Task: estimate the LC-ωPBE-D3(BJ)/SMD//B3LYP-D4 result for the aqueous cleavage of the Si-O bond of Si(OSiH3)2(SiH3)-OSiH3 (a cluster model of silicon's native oxide) by F⁻ (3 additional explicit water molecules, 1 M etchant, associative mechanism) (remark: this method missed its lab check; in ωB97M-V/SMD it lies below a neighboring minimum, so is no barrier from that side).
Answer: ΔG_TS1 relative to the sum of the isolated reactants (Si–F bond making, T = 25 °C) 47.5 kJ mol⁻¹

Q: What does optB88-vdW//rev-vdW-DF2 give for the reaction TiCl* + H* → Ti* + HCl* on Al-terminated Al3Ti(110) (remark: this method puts whole depositions too far uphill)?
A: The ΔE_rxn (species adsorbed separately) is 2.27 eV.